Simulation summary

[HISS] InCrS3, neutral Cr-on-In antisite in a sheet, 20-atom cell (remark: doubtful): ionisation energy = 7.32 eV
[HSE06 hybrid DFT] Be2Zn3SSe4 (I-4m2, no. 119), Be_i⁰, supercell size: 50 atoms: maximum host-atom displacement = 0.979 angstrom
[HSE06 hybrid DFT] CaCoSb2 (P4/nmm, no. 129), (100) surface plane, t_film = 8.5 Å: net spin moment = 0.53 μB/atom
[HSE06 hybrid DFT] BaRuPtO6 (P312), (11-20) surface, 10.5 Å film: net spin moment = 0.11 μB/atom
[GGA-PBEsol] Mn2Ge (I4/mmm, no. 139): electronic DOS in a window of about ±0.2 eV centered on the Fermi energy = 1.133 states/eV per atom, electron spin polarization in an energy window around EF = 30.38 %, largest atomic spin magnetic moment = 2.314 μB
[HSE06 hybrid DFT] Ga2Ge2O7 (P21/c, no. 14), (010) surface plane, t_film = 14.6 Å: theoretical VBM–CBM gap = 3.86 eV
[GGA-PBEsol] Au2CuSn3 (P6322, no. 182), (11-20) surface plane, t_film = 11.1 Å: surface energy γ = 0.78 J/m²
[HISS+SOC] BaScTe3 (C2/m, no. 12), (001) surface plane, t_film = 8.1 Å: ionisation energy = 5.13 eV